RPBE//rev-vdW-DF2 run on reaction Sc(Me-amd)3* → Sc(CH3NC(CH3)NCH2)(Me-amd)2* + H* on Al/Sc-terminated Al3Sc(111) precovered with 6.9 CH3 per nm², 2.03 nm² cell, Me-amd: N,N'-dimethylacetamidinate (remark: the reactant is unbound in this method, so this means little) finished: activation barrier from the adsorbed reactant = 1.79 eV
DD-RSH-CAM run on GaAlSb2 (gallium aluminum antimonide) [P-4m2], carbon dopant on an aluminum site, alloy with ordered site occupancies (remark: spin-orbit coupling matters here, and is left out; this method missed its lab check) finished: transition level above valence band (+1/0) = 0.64 eV, transition level below conduction band (+1/0) = 0.52 eV, transition level above valence band (0/-1) = 0.95 eV, transition level below conduction band (0/-1) = 0.21 eV
DD-r²SCAN run on beta-silicon nitride [P6_3/m], boron dopant on a silicon site next to a carbon dopant on a nitrogen site, on N bonded to 3 Si at 1.73 Å on average, magnetization 0 μB per cell at charge +2 and 1 μB per cell at charge +1 finished: transition level above valence band (+2/+1) = 0.55 eV, transition level below conduction band (+2/+1) = 6.40 eV
HSE06 on r²SCAN geometries run on non-crystalline In–Ga–Zn oxide with [In]:[Ga]:[Zn] = 2:1:1, O atom (bonded to 3 In and 1 Zn; 3.41 Å from the defect) at an O vacancy (charge 0; the missing O was bonded to 2 In, 1 Ga and 1 Zn; nearest metals Ga at 2.2 Å, Zn at 2.2 Å, In at 2.3 Å, In at 2.6 Å and In at 3.0 Å) (remark: such values missed their lab check; a learned potential made the glass; includes a lasting rearrangement of the glass) finished: quadrupole coupling C_Q of ¹⁷O = 1.72 MHz
HSE06-D3(BJ)//r²SCAN+rVV10 run on LiF (100) surface, ligand transfer F* + B(CH3)3 → CH3* + BF(CH3)2, which hands CH3 to a top Li atom (originally bonded to 5 F), 1.18 nm² surface cell (remark: not checked against measurements; the ligand ends on another atom) finished: reaction energy (from the separated reactants to the separated products) = 1.91 eV
ωB97X-V run on the gas-phase addition MoO2(acac)2 + CH3OH → MoO(CH3O)(acac)2(OH), acac: acetylacetonate finished: H-O distance (broken bond, in the product) = 3.73 Å, H-O Mayer bond order (broken bond, in the product) = 0.00, Mo-O distance (new bond in the product) = 1.84 Å, Mo-O Mayer bond order (new bond in the product) = 1.05, H-O distance (new bond in the product) = 1.01 Å, H-O Mayer bond order (new bond in the product) = 0.85
HSE06-D3(BJ)//r²SCAN+rVV10 with a ωB97M-V cluster correction run on hydrogen-passivated Ge(100)-2×1 surface with one hydrogen atom on each dimer atom, etch step (*Ge)2(*GeH)Ge• + SF4(g) → (*Ge)2(*GeH)GeF + SF3(g) (the dangling bond taking F from SF4), 1.28 nm² surface cell (remark: r2SCAN+rVV10 missed its lab check on barriers; semilocal DFT tends to lower or remove radicals' barriers) finished: activation barrier (from the adsorbed state) = 0.53 eV, transition-state energy (relative to the separated reactants) = 0.34 eV, overall barrier (largest rise from any state to a later one, desorption included) = 0.53 eV
LAK on r²SCAN geometries run on amorphous gallium-zinc oxide (2:1 Ga:Zn), O atom (bonded to 2 Ga and 2 Zn; 2.57 Å from the defect) at an O vacancy (charge 0; the missing O was bonded to 2 Ga and 1 Zn; nearest metals Zn at 1.3 Å, Ga at 1.6 Å, Ga at 2.8 Å, Ga at 3.2 Å and Ga at 3.5 Å) (remark: such values missed their lab check; a learned potential made the glass; includes a lasting rearrangement of the glass) finished: quadrupole coupling C_Q of ¹⁷O = 2.26 MHz
rev-vdW-DF2 run on TaH2Cp2 adsorbed on N-terminated ε-TaN(10-11) (remark: an adsorbate's ring lies on the surface, and has nearly left its metal) finished: longest C-C bond length within the adsorbate = 1.55 Å
harmonic transition-state theory on rev-vdW-DF2 run on loss of one H atom from adsorbed CH3CH(CH3)OH to the Ru(0001) surface, leaving CH3C(CH3)OH* and H*, at a CH2CHCH2 precoverage of 2.9 per nm², surface cell area 1.02 nm² (remark: this method missed its lab check on clean surfaces' barriers; may be too fast, as any rise to the separated fragments isn't counted) finished: log10 of the forward rate constant in s⁻¹ (200 °C) = 3.3, log10 of the forward rate constant in s⁻¹ (300 °C) = 4.9, log10 of the forward rate constant in s⁻¹ (400 °C) = 6.0
HSE06-D3(BJ)//r²SCAN+rVV10 with a ωB97M-V cluster correction run on (101) surface of α-cristobalite SiO2 with a single-silanol density of 4.9 nm⁻², etch step (*O)SiCl3 + HF(g) → *OH + SiCl3F(g) (HF breaking the last Si-O back bond; once the site has reacted with 2 HCl), 1.63 nm² surface cell (remark: r2SCAN+rVV10 missed its lab check on barriers) finished: activation barrier (from the adsorbed state) = 1.72 eV, transition-state energy (relative to the separated reactants) = 1.11 eV, reverse barrier (from the adsorbed products) = 1.36 eV
ωB97M-V//r²SCAN+rVV10 run on AgCl (100) surface, reaction Ag(C2H5)* → Ag vacancy + Ag(C2H5)(g) at a top Ag atom (originally bonded to 4 Cl), 1.81 nm² surface cell (remark: not checked against measurements; a state may be metastable; the whole slab distorted, so it may not be the real surface) finished: desorption energy of the etch product = 2.39 eV